Calculated properties

PBE+D3 predicts that Cu2GaAlO4 in P2/m (remark: doubtful) has a hole mass (harmonic mean over directions) of 1.122 m_e.
GGA-PBE gives SnGeO4 in Pnc2 (remark: doubtful) a hole mass (harmonic mean over directions) of 2.203 m_e.
r2SCAN+D4 gives MgZn6O7 in Imm2 (under biaxial strain of +3% in the (001) plane) a hole mass (harmonic mean over directions) of 0.666 m_e.
optB88-vdW predicts that Cd5SeTe4 in R3m ((0001)-plane biaxial strain: -3.6%, cell clamped out of plane) has a hole mass (harmonic mean over directions) of 0.152 m_e.
GGA-PBE gives ZrSiC2 in P3m1 a hole mass (harmonic mean over directions) of 1.126 m_e.
WC gives hexagonal Na3Sb in P63/mmc a hole mass (harmonic mean over directions) of 0.194 m_e.
DFT-LDA predicts that HfGeSi4N8 in R3m (-2% biaxial strain in the (10-10) plane) has a hole mass (harmonic mean over directions) of 0.773 m_e, an energy relative to the unstrained cell of 14.28 meV/atom and a mean in-plane stress, positive in tension of -12.51 GPa.
GGA-PBEsol predicts that MgLa2O4 in I4/mmm (sheared by +2.25% between the [110] and [001] axes) (remark: doubtful) has a hole mass (harmonic mean over directions) of 1.689 m_e.
GGA-PBEsol predicts that Li4ZrTiSi2O10 in P4mm (under biaxial strain of -1.2% in the (001) plane) has a hole mass (harmonic mean over directions) of 1.555 m_e, an energy relative to the unstrained cell of 1.847 meV/atom and a mean in-plane stress, positive in tension of -2.337 GPa.
GGA-PBEsol gives Sc3InAlN5 in Cm a hole mass (harmonic mean over directions) of 0.574 m_e, a shear modulus (Hill average) of 139.2 GPa, a Young's modulus (Hill average) of 341.6 GPa, a Poisson's ratio (Hill average) of 0.227 and a longitudinal speed of sound in a polycrystal of 8.637 km/s.
DFT-LDA predicts that Ge2ZrTiO6 in P4mm has a hole mass (harmonic mean over directions) of 0.618 m_e.
PBE+D3(BJ) predicts that ScBN2 in R3 has a hole mass (harmonic mean over directions) of 1.800 m_e.